an isolated pair of neutral F and Te atoms, lowest electronic state found, relative to the separate atoms / scalar-relativistic r2SCAN (remark: not checked against measurements) / pair potential V(r) at r = 1.8 Å: -3.476 eV
Ag-doped Rh(110) (one substitutional dopant, site 4.0 Å below the surface) / rev-vdW-DF2 / height h of Ag above the top atoms of the bare surface: -3.89 Å / shift of Ag from its lattice site: 0.06 Å / shortest Ag–Rh distance: 2.71 Å / q_Bader(Ag): 0.04 e / largest atomic displacement in the host lattice: 0.09 Å
the third transition state in the aqueous oxidation of the Si-H bond of Si(OH)3-H by peracetic acid, 3 further explicit waters, etchant at 1 mol/L, multistep oxidation; at this point: H-O forms, Si-H breaks, O-O breaks and 2 H transfers / B3LYP-D4/C-PCM / distance between the central Si and the leaving H: 1.582 Å / absolute value of the imaginary frequency: 632 cm⁻¹
diamond cubic Si in Fd-3m, interstitial C next to interstitial H, charge 0, spin 1/2, about C1 symmetry, nucleus: Si with 1 C at 1.89 Å and 3 Si at 2.32 to 2.43 Å, 3.15 Å from the atom with the most spin / r2SCAN on HSE06 geometries (remark: the isotropic part lacks core polarization) / A_iso(²⁹Si): -55.5 MHz / b(²⁹Si) (A∥ = a + 2b): -1.51 MHz
near-interfacial V_O in an amorphous Al₂O₃/InGa₃Zn₂O₈ bilayer, both layers amorphous, 5.0 Å from interface 2 in a-InGa₃Zn₂O₈, coordinated by 2 Ga and 2 Zn / r2SCAN meta-GGA (remark: one site in one model; shallow levels aren't counted; a lower structure may be missing) / charge state stable throughout the band gap of amorphous InGa₃Zn₂O₈: 2 e
the aqueous oxidation of the Ga-As bond of Ga(OH)2(H2O)-AsH2 (a cluster model of GaAs) by H2O2, no further explicit waters, etchant at 1 mol/L, multistep oxidation / ωB97M-V/C-PCM//B3LYP-D4 (remark: this method missed its lab check; includes the metal's uptake of water; the metal may hold too few waters) / Gibbs free energy of association of the separated reactants into the reactant complex at 25 °C: 9.1 kJ/mol / Gibbs energy of the first transition state relative to the separated reactants (Ga-O forms, Ga-O breaks and H transfer, 25 °C): 64.2 kJ/mol / ΔG(INT) relative to isolated reactants (bond unbroken, new metal-bound group other than H₂O, T = 25 °C): 12.4 kJ/mol / Gibbs free energy of the product complex relative to the separated reactants at 25 °C: -299.6 kJ/mol
Ge(100)-(2×1), with one H on each dimer atom, etch step (*Ge)2(*GeH)GeH + CF2(g) → (*Ge)2GeH-CF2-*GeH (CF2 inserting into the Ge-Ge dimer bond), 1.28 nm² cell / rev-vdW-DF2//r2SCAN+rVV10 (remark: not checked against measurements) / energy change on adsorption of the intact reactant (negative if bound): -0.16 eV / E_rxn (product minus isolated reactants): -2.01 eV
hydroxylated (101) face of α-cristobalite (SiO₂) bearing 4.9 Q³ silanols per nm², etch step (*O)Si(CH3)3 + HCl(g) → *OH + SiCl(CH3)3(g) (HCl breaking the last Si-O back bond), A_cell = 1.63 nm² / RPBE//r2SCAN+rVV10 (remark: not checked against measurements) / energy change on adsorption of the intact reactant (negative if bound): 0.30 eV / reaction energy ΔEr (free reactants → free products): -0.16 eV / reaction energy ΔEr (free reactants to adsorbed products, desorption excluded): -0.06 eV / desorption energy E_des of the volatile product: -0.10 eV
indium aluminum nitride (InAl₇N₈) in Cm, Ti_Al, at the 4b lattice site of an ordered alloy, with 4 nitrogen neighbours averaging 1.90 Å from the site, atoms exchanged with the pure elemental phases / rev-vdW-DF2 with HSE06 band edges (remark: not checked against measurements) / formation energy (EF = Eg/2): 0.04 eV / q minimizing the formation energy E_f(q) at EF = Eg/2 above the VBM: 1 e
Ru(0001) with 1 ML of H in fcc sites, surface Ru atom (bonded to 2 H and 9 Ru; level with the adsorbate-free surface's top heavy atom; one of 3 alike) beside reacted 1,3-dimethylimidazol-2-ylidene (turned into C5H9N2 (with H from the slab, with no bond to the surface)), 0.99 nm⁻² coverage / r2SCAN ΔSCF on r2SCAN+rVV10 geometries (remark: its lab check passed, but had no case like this; other products may be lower) / Ru 3d5/2 core-level binding energy relative to EF (calibrated against one experimental peak): 279.72 eV / XPS chemical shift of Ru 3d5/2 from the substrate component: -0.27 eV / Ru 3d5/2 XPS shift due to initial-state effects, measured from the substrate's own peak: -0.21 eV / final-state (screening) contribution to the Ru 3d5/2 binding energy shift from the substrate line: -0.06 eV
4H-silicon carbide, Cr_Si, 4H, Si(h) site, neutral charge state, 2 unpaired electrons / PBEsol (partly with r2SCAN force constants) + T-matrix (remark: not checked against measurements; leaves out scattering by the defect's spin or reorientation; from a small supercell, whose images affect the defect strongly) / phonon-scattering resonance frequency f_res: 6.3 THz
amorphous-phase GeO₂, reaction Ge-O + H2O → Ge-OH + H-O of one molecule with one Ge-O bond, one site chosen for a low-lying TS, d(Ge–O) = 1.75 Å, ∠Ge–O–Ge = 126°, 4 O on the attacked Ge, 2 Ge on the leaving O / rev-vdW-DF2 on r2SCAN+rVV10 geometries (remark: not checked against measurements; a learned potential made the glass) / initial-state energy (molecule next to the bond) referenced to the free gas and the bare glass: -0.59 eV
reaction NH₃* + Br* → NH₂* + HBr* on Mo(110) precovered with 3.6 Br per nm², slab cell with a surface area of 1.12 nm² / RPBE//rev-vdW-DF2 (remark: not checked against measurements) / energy of reaction with all species adsorbed separately: 1.62 eV
an O vacancy holding two H in amorphous Ga-Zn oxide (Ga:Zn = 1:1), 8 sampled sites that can trap electrons, Fermi level at the conduction band minimum / HSE06 hybrid DFT (remark: a learned potential made the glass; not checked against measurements) / site fraction with stable q = 0: 62 % / site fraction with stable q = +2: 38 %
gaseous Hf(NH3), name: amminehafnium / B2GP-PLYP-D3(BJ)//ωB97X-D3(BJ) (remark: the singlet is spin-contaminated, so the true gap is probably about twice this) / singlet–triplet splitting ΔEST (singlet minus triplet, no ZPE): 0.30 eV
amorphous HfO₂ surface with an OH density of 6.7 nm⁻², methoxo(methyl)bis(methylcyclopentadienyl)hafnium adsorbed on a full inhibitor layer of butylphosphonic acid (bound by BuPO3H2 + OH* → PC4H10O3* + H2O; 3.3 per nm²), in-plane cell area 1.19 nm² / transition-state theory on optB88-vdW//r2SCAN+rVV10 (remark: not checked against measurements; one patch of a glass that a learned potential made; with estimated vibrations) / Arrhenius activation energy of molecular desorption at 250 °C: 1.07 eV / log10 k_des (k_des in s⁻¹) for desorption of the intact molecule at 150 °C: 6.0 / log10 k_des (k_des in s⁻¹) for desorption of the intact molecule at 250 °C: 8.5 / log10 k_des (k_des in s⁻¹) for desorption of the intact molecule at 350 °C: 10.1
Cu(111) (clean surface), reaction Ta(NMe2)5 → C10H29N5Ta* + H* (by C-H scission; Ta(NMe2)5 = pentakis(dimethylamido)tantalum) at a full inhibitor layer of acetylacetone (enol) (bound by Hacac → C5H7O2* + ½ H2; 2.7 per nm²), in-plane cell area 1.48 nm² / optB88-vdW//r2SCAN+rVV10 (remark: not checked against measurements; an unconfirmed saddle; the inhibitors move aside, over an unknown barrier) / transition-state energy relative to the separated reactants: 0.53 eV / activation barrier from the adsorbed state: 1.41 eV / ΔETS, inhibited minus uninhibited surface, each at its best site: 1.12 eV
bare Co(0001) slab, surface Co atom (bonded to 9 Co, and to F and Mo of the adsorbate; level with the adsorbate-free surface's top heavy atom) beside reacted MoF6 (split into F5Mo (on Co) and F (on Co)), 1.19 nm⁻² coverage / RPBE ΔSCF on r2SCAN+rVV10 geometries (remark: its lab check passed, but had no case like this; its calibration, in a metal, may not carry over; other products may be lower; about the mean of a spin-split line) / Co 2p3/2 core-level binding energy relative to EF (calibrated against one experimental peak): 778.18 eV
gas-phase reaction AlH2(EtCp) → AlH2(CH3) + cyclo[C(CH2)CHCHCHCH] / transition-state theory on CCSD(T)//PBE0-D3(BJ) with Lindemann falloff (remark: the same calculation in ωB97M-V missed its lab check on main-group rates; a bond opens before this saddle, over an unknown barrier) / lg(k_upper / s⁻¹) at 300 °C, 100 Pa of N₂: -5.9
InGaZnO₄ with an amorphous structure, Zn atom (neighbours O at 1.98, 2.00, 2.03, 2.10 and 2.40 Å; nearest metal Ga at 2.88 Å; 4.21 Å from the defect) at an O vacancy holding two H (charge +1; as two H on metals; the missing O was bonded to 2 In, 1 Ga and 1 Zn; nearest metals In at 2.1 Å, Zn at 2.2 Å, Ga at 2.3 Å, In at 2.7 Å and Zn at 3.1 Å) / LAK on r2SCAN geometries (remark: a learned potential made the glass; the structure isn't a minimum in HSE06; this form is never the stable one in HSE06) / atomic s spin population ρs in the PAW sphere: 0.003 electrons / p contribution to the atom's net spin in its projector augmented-wave (PAW) sphere: 0.005 electrons / on-site d spin population (PAW sphere): 0.009 electrons
amorphous oxide with a metal composition of In:Ga:Zn = 5:1:6, In atom (bonded to 6 O; 2.50 Å from the defect) at interstitial H (charge +1; as a hydroxyl; nearest metals Zn at 2.3 Å, Zn at 2.5 Å, In at 2.5 Å, In at 2.7 Å and In at 2.9 Å) / r2SCAN meta-GGA (remark: not checked against measurements; a learned potential made the glass; without the cell's charged background, about 0.2 eV higher per unit of positive charge; with the core hole its sign may differ) / In 1s XPS binding energy shift (initial-state approximation) referenced to the mean of all In sites in the defect-free film: -0.12 eV / ΔEB(In 1s, initial state) with respect to the same site in the defect-free cell: 0.23 eV
rutile SnO2 in P42/mnm, Ge on Sn's site / DD-RSH-CAM / ZPL energy for electron capture by the +1 charge state: 2.75 eV / reorganisation energy λ for electron capture by a centre of charge +1: 1.42 eV / ⟨ħω⟩ (e⁻ capture, initial q = +1): 51 meV / lower bound on the HR factor for electron capture at charge +1: 28.1 / classical barrier for nonradiative electron capture in the +1 charge state: 0.31 eV / PL peak position for radiative electron capture by the +1 charge state: 1.33 eV
H interstitial in amorphous In-Ga-Zn-O (In:Ga:Zn = 1:3:6), S1 (154-atom structural model) / HSE06 + transition-state theory with r2SCAN prefactors (remark: a learned potential made the glass; the activation energy is too high, to judge by measurements) / log10 defect diffusivity (cm²/s), 100 °C, EF at conduction band minimum, trapping at q = -1: -17.6 / log10 defect diffusivity (cm²/s), 200 °C, EF at conduction band minimum, trapping at q = -1: -14.1 / log10 defect diffusivity (cm²/s), 300 °C, EF at conduction band minimum, trapping at q = -1: -11.9 / log10 defect diffusivity (cm²/s), 400 °C, EF at conduction band minimum, trapping at q = -1: -10.4
OH- and NH-terminated β-Si₃N₄(0001) (6.0 OH/nm², 6.0 NH/nm²), reaction O-H* + HfCpCl3 → O-Hf(C5H5)Cl2* + HCl (HfCpCl3 = trichloro(cyclopentadienyl)hafnium), in-plane cell area 1.50 nm² / ωB97M-V//r2SCAN+rVV10 (remark: r2SCAN+rVV10 missed its lab check on barriers; the slab has a lower form) / transition-state energy relative to the separated reactants: -0.16 eV